{"compound": "ordered Mg₀.₂₅Hg₀.₂₅Zn₀.₅Se₀.₅S₀.₅", "space_group": "Cm", "method": "r2SCAN meta-GGA", "hole effective mass (harmonic mean over directions) [mₑ]": 0.503, "modulus of rigidity (Hill average) [GPa]": 22.03, "Young's modulus E in the Hill approximation [GPa]": 58.92, "energy relative to the composition-weighted average of MgHgZn₂Se₄ and MgHgZn₂S₄ in their Cm forms [meV atom⁻¹]": 0.352, "ν (Hill average)": 0.337, "longitudinal sound velocity vl (polycrystalline) [km s⁻¹]": 4.190}
{"compound": "RhPtPd₂Ga₂", "space_group": "Pmc2₁", "system": "(110) surface, 7.2-Å-thick slab", "method": "r2SCAN meta-GGA", "density of electronic states g(E) within roughly 0.2 eV on either side of the Fermi level [states/eV per atom]": 0.542}
{"compound": "Hf2S3Se", "space_group": "Pm", "system": "sheet, 2 layers", "method": "DFT-LDA", "remark": "doubtful", "electron effective mass [mₑ]": 0.39}
{"compound": "NbW₂Mo₅", "space_group": "I4/mmm", "system": "neutral molybdenum vacancy (VMo) (next to 8 Mo), periodic cell with 32 atoms", "method": "r2SCAN meta-GGA", "average outward displacement of the defect's nearest neighbors [angstrom]": -0.009, "largest displacement of a host atom [angstrom]": 0.032}
{"compound": "MgY₂Ag", "space_group": "P4/mmm", "system": "(110) surface, 13.0-Å-thick slab", "method": "HISS", "work function [eV]": 3.57}
{"compound": "CuCo₂As₂O₈", "space_group": "P1̄", "system": "phosphorus substitutional on arsenic (PAs), on 1 of 8 sublattice sites", "method": "r²SCAN+rVV10", "total magnetization of the cell [μB]": 28, "highest spin magnetic moment among all atomic sites [μB]": 2.646}
{"compound": "CoPdNi", "space_group": "P3m1", "method": "DFT (PBEsol)", "bulk modulus K [GPa]": 218}
{"compound": "V2Mo3Cr4", "space_group": "P-3m1", "method": "DFT (PBEsol)", "formation enthalpy [eV per atom]": -0.03}
{"compound": "ZrTi₄Ir", "space_group": "C2/m", "system": "(010) surface, 6.7-Å-thick slab", "method": "r²SCAN+SOC", "computed energy gap [eV]": 0.00}
{"compound": "Zr₃Se", "space_group": "I4̄", "method": "PET-OMat-S (machine-learned potential)", "modulus of rigidity (Hill average) [GPa]": 51.14, "Young's modulus E in the Hill approximation [GPa]": 132.5, "elastic constant C11 [GPa]": 171.8, "elastic constant C12 [GPa]": 82.29, "elastic constant C13 [GPa]": 68.99, "elastic constant C33 [GPa]": 187.3}
{"compound": "Co₂Pt₂NiAl", "system": "slab model of the (010) surface, roughly 7 angstroms thick, using the ordered phase's crystallographic axes, outermost aluminum atoms replaced by copper", "method": "DFT-LDA", "magnetic moment [Bohr magnetons per atom]": 0.72}
{"compound": "Ga₂Al₂N₃As", "space_group": "P1", "system": "neutral aluminum vacancy (VAl) (site 2 of 4), 32-atom cell, chemical potentials of the pure elements", "method": "HSE06 hybrid DFT", "remark": "doubtful: it includes the strain energy of another functional's geometry", "formation energy [eV]": 5.14}
{"compound": "NbVS5", "space_group": "P21/m", "system": "sheet, 2 layers", "method": "rVV10", "density of electronic states g(E) within roughly 0.2 eV on either side of the Fermi level [states/eV per atom]": 0.406}
{"compound": "Fe₂IrAl₃", "space_group": "P4/mmm", "system": "(110) surface, 4.1-Å-thick slab", "method": "HSE06 hybrid DFT", "spin polarisation near the Fermi level [%]": 72.74, "highest spin magnetic moment among all atomic sites [μB]": 3.112}
{"compound": "Ti₃W", "space_group": "Cmcm", "system": "neutral tungsten-on-titanium antisite (WTi) (14-fold site), periodic cell with 32 atoms", "method": "r2SCAN meta-GGA", "largest displacement of a host atom [angstrom]": 0.092}
{"compound": "Sr2AgGa", "space_group": "P21/m", "system": "Ba substituting for Sr (next to 4 Ag and 3 Ga), 1 in 16", "method": "r2SCAN meta-GGA", "density of electronic states g(E) within roughly 0.4 eV on either side of the Fermi level [states/eV per atom]": 0.655}
{"compound": "Nb₄O₅", "space_group": "P4₂/nmc", "method": "HSE06 hybrid DFT", "density of electronic states g(E) within roughly 0.4 eV on either side of the Fermi level [states/eV per atom]": 0.166}
{"compound": "CdZn7S8", "space_group": "Pm", "system": "Hg substituting for Zn (site 4 of 7), 1 in 14", "method": "optB88-vdW", "remark": "doubtful: it includes the strain energy of another functional's geometry", "substitution energy E_sub [eV]": 1.71}
{"compound": "Au4Ag3Sn2", "space_group": "C2/m", "system": "(100) surface, 8.7 Å film", "method": "MS1", "remark": "doubtful: it includes the strain energy of another functional's geometry", "γ_surf [J m⁻²]": 0.60}
{"compound": "CrFCl₂", "space_group": "Immm", "system": "selenium substitutional on chlorine (SeCl), on 1 of 16 sublattice sites", "method": "r2SCAN meta-GGA", "total magnetization of the cell [μB]": 1, "highest spin magnetic moment among all atomic sites [μB]": 2.526}
{"compound": "211 MAX phase vanadium aluminum carbide", "system": "antimony substitutional on aluminum (Sb(Al)), on 1 of 8 sublattice sites", "method": "vdW-DF2", "remark": "doubtful: it includes the strain energy of another functional's geometry", "substitution energy E_sub [eV]": 1.86}
{"compound": "MgSc₂MnO₆", "space_group": "R3̄", "system": "(112̄0) surface, 10.5-Å-thick slab", "method": "r2SCAN meta-GGA", "valence band maximum below the vacuum level [eV]": 5.97}
{"compound": "CoCl3", "space_group": "C2/m", "system": "sheet, 2 layers", "method": "rVV10", "remark": "doubtful", "hole effective mass (harmonic mean over directions) [mₑ]": 2.784}
{"compound": "Pt₉Pd₂Au", "space_group": "P4/mmm", "system": "neutral palladium-on-platinum antisite (PdPt) (site 1 of 4), periodic cell with 24 atoms", "method": "r2SCAN meta-GGA", "density of electronic states g(E) within roughly 0.4 eV on either side of the Fermi level [states/eV per atom]": 1.400}
{"compound": "Ta₂Ru", "space_group": "I4/mmm", "method": "HISS+SOC", "computed energy gap [eV]": 0.00}
{"compound": "Sc3Co2Zn", "space_group": "P4/mmm", "system": "(101) surface, 8.9 Å film", "method": "r2SCAN meta-GGA", "work function [eV]": 3.51}
{"compound": "BaNi₂Ge", "space_group": "R3̄m", "method": "HSE06 hybrid DFT", "density of electronic states g(E) within roughly 0.4 eV on either side of the Fermi level [states/eV per atom]": 0.507}
{"compound": "LaBiAl₂O₆", "space_group": "R32", "method": "HSE06 hybrid DFT", "computed largest eigenvalue gap in the neighborhood of the Fermi level [eV]": 3.886, "computed energy gap between occupied and unoccupied states [eV]": 3.886}
{"compound": "Cu2PtC6N8H6", "space_group": "P-3m1", "system": "neutral C-on-Cu antisite, 69-atom cell", "method": "r2SCAN meta-GGA", "total magnetization of the cell [μB]": 1, "highest spin magnetic moment among all atomic sites [μB]": 0.648}
{"compound": "BaSr2Pd", "space_group": "Cmcm", "system": "(001) surface, 15.5 Å film", "method": "HSE12s", "computed energy gap [eV]": 0.00}
{"compound": "Y3PTe2", "space_group": "P-3m1", "system": "(10-10) surface, 3.6 Å film", "method": "AM05", "remark": "doubtful", "density of electronic states g(E) within roughly 0.2 eV on either side of the Fermi level [states/eV per atom]": 0.758}
{"compound": "Ba₆RhSb₂", "space_group": "P31m", "system": "neutral carbon in an interstitial position (Cᵢ), 27-atom cell, chemical potentials of the pure elements", "method": "DFT (PBEsol)", "formation energy [eV]": 0.64}